We ran DFT-r2SCAN on monoclinic silver orthovanadate and found that its formation energy per atom is -1.27 eV/atom.
When Ca2Ga2O5 (space group Ima2) is calculated with r2SCAN+rVV10, the formation energy per atom is -2.69 eV/atom.
When In7GeIrO8 (space group F-43m) is calculated with DFT-r2SCAN, the formation energy per atom is -1.53 eV/atom.
When the lithium manganese fluoride Li2Mn5F12 (space group P21/c) is calculated with r2SCAN+U, the formation energy per atom is -2.98 eV/atom.